Simulation summary

r2SCAN+rVV10 gives the etch step *Ru + *OH + HCl(g) → *Ru-Cl + H2O(g) (HCl turning OH into H2O; once the site has reacted with 1 HCl) on Ru(0001), with a quarter layer of O in hcp hollows (2×2) (1.01 nm² surface cell) (remark: not checked against measurements) a reaction energy from the separated reactants to the separated products of -1.36 eV, an energy of the separated products relative to the separated reactants, at the most favourable site found of -1.55 eV and an energy of reaction from the isolated reactants to the adsorbed products, without desorption of -1.78 eV.

rev-vdW-DF2 gives the step in which adsorbed CH₂CC and adsorbed O react to give adsorbed CHCC and adsorbed OH on Mo(321) (remark: not checked against measurements) a reaction energy with each species adsorbed separately of 0.22 eV.

RPBE//rev-vdW-DF2 predicts that CH₃CH₂C(C)(O)CHCHC* dissociation into CH₃CH₂C(O)CHCHC* and C* on Rh(211) (remark: not checked against measurements) has a reaction energy with each species adsorbed separately of -0.59 eV.

rev-vdW-DF2//r2SCAN+rVV10 gives the reaction O-H* + Hf(OtBu)4 → O-Hf(OtBu)3* + tBuOH (Hf(OtBu)4 = tetrakis(tert-butoxo)hafnium) at a full inhibitor layer of (dimethylamino)trimethylsilane (bound by SiMe3(NMe2) + H* → SiC3H9* + C2H7N; 2.8 per nm²) on amorphous SiO2 with 4.1 OH per nm² (1.45 nm² cell) (remark: not checked against measurements; one patch of a glass that a learned potential made; the slab has a lower form) a reaction energy from the separated reactants to the separated products of 1.24 eV.

rev-vdW-DF2//r2SCAN+rVV10 predicts that the reaction H* + H* → H2(g) (recombinative desorption) at the two atoms of one dimer (Si-H and Si-H) on otherwise clean Si(001)-2×1, calculated in a cell of four dimers (1.18 nm² cell) (remark: not checked against measurements) has a reaction energy with products at infinite separation of 1.83 eV, an E_rxn, adsorbed final state, no desorption of 1.76 eV and a ΔE_des of the gaseous product of 0.07 eV.

RPBE//rev-vdW-DF2 gives the transformation of the adsorbed CCHCHCHCH ring into CHCHCHCHC* at the Si-terminated PtSi(011) surface (axes chosen so that b < a < c) (remark: not checked against measurements; the surface itself rearranges) a reaction energy with each species adsorbed separately of 0.51 eV.

r2SCAN+rVV10//rev-vdW-DF2 gives the step in which adsorbed C₂H₅ and adsorbed O react to give adsorbed C₂H₄ and adsorbed OH on Ni(111) (remark: not checked against measurements) a reaction energy with each species adsorbed separately of -0.29 eV.

r2SCAN+rVV10 gives the reaction [C2H5S]* + HfCp(NMe2)3 → NMe2* + [C2H5S]Hf(C5H5)(NMe2)2 (HfCp(NMe2)3 = (cyclopentadienyl)tris(dimethylamido)hafnium) at a full inhibitor layer of ethanethiol (bound by EtSH + OH* → C2H5S* + H2O; 3.3 per nm²), less one molecule per cell, on OH-terminated amorphous HfO₂ (6.7 OH nm⁻²) (1.19 nm² supercell) (remark: not checked against measurements; one patch of a glass that a learned potential made; the separated products may be too high) a reaction energy from the separated reactants to the separated products of 0.24 eV.

r2SCAN+rVV10//rev-vdW-DF2 gives CHCHCCHCH(ads) → CHCHC(ads) + C₂H₂(ads) on NiSi₂(111) with Si termination (remark: not checked against measurements) a reaction energy with each species adsorbed separately of 1.05 eV.

rev-vdW-DF2 predicts that the elementary step CH₃CN* + * → CH₃C* + N* on Ir(111) (remark: not checked against measurements) has a reaction energy with each species adsorbed separately of -0.92 eV.